Calculated properties

crystal & method & remark & electronic reaction energy [eV] & reaction free energy with each gas at 1 bar (200 °C) [eV] & reaction free energy with each gas at 1 bar (300 °C) [eV] & reaction free energy with each gas at 1 bar (400 °C) [eV] \\
\hline
the reaction 5 MoO2Cl2(g) + 3 SiCl4(g) + 21 H2(g) → Mo5Si3(s) + 22 HCl(g) + 10 H2O(g) & optB88-vdW//rev-vdW-DF2 & this method missed its lab check, putting depositions too far uphill & 10.99 & 9.71 & 9.06 & 8.44 \\